DFT results

Crystal; Symmetry; Case; Functional; Calculated lowest direct band-gap energy E_dir [eV]
SnSi4C5; R3m; (0001) plane strained biaxially by +0.5%; GFN1-xTB (tight binding); 2.623